* Br added to a threefold-coordinated Si atom (bonded to three C) near the interface of SiO2 with the polar surfaces of 4H-SiC, 0.8 Å into the 4H-SiC from interface 1, the Si face, (0001), of 4H-SiC against SiO2: DFT-HSE06 (remark: one site in one model; the site was built around H, so may be tight; a lower structure may be missing; its depth differs with its charge; not checked against measurements) passivation reaction energy (negative if exothermic) exchanging atoms with Br2 molecules (Fermi level at mid-gap of 4H-SiC) -0.46 eV, passivation reaction energy (negative if exothermic) from HBr, releasing 1/2 H2 (Fermi level at mid-gap of 4H-SiC) 0.08 eV